r2SCAN on r2SCAN+rVV10 geometries predicts that HfS2 (P-3m1) with P on 1.04% of the S sites (3.1×10²⁰ cm⁻³) (layered bulk, neutral dopants in a periodic supercell, undoped r2SCAN+rVV10 lattice parameters, without SOC) (remark: not checked against measurements) has a dopant-induced VB edge shift (host-core reference) of 0.007 eV, a spectral weight PKm(k) of the valence band edge state of 68 %, a P character at the top of the valence band of 3.9 %, an Ev(minority spin) − Ev(majority spin) of -0.048 eV, a conduction-band shift ΔEc relative to the undoped crystal, aligned at the host cores of 0.010 eV and a spectral weight PKm(k) of the conduction band edge state of 99 %.
r2SCAN+rVV10 predicts that the ligand transfer F* + SiCl2(CH3)2 → Cl* + SiFCl(CH3)2, which hands Cl to a top Ga atom (originally bonded to 3 F and 2 O) on fluorine-passivated β-Ga2O3(010) with 11.6 fluorine atoms per nm² (lateral cell area of 1.37 nm²) (remark: this method missed its lab check on barriers; a more strongly bound state lies off this path; the ligand ends on another atom; the surface is metastable, as it has a lower form) has a highest overall barrier between any state and a later state, with the desorption step counted of 0.42 eV.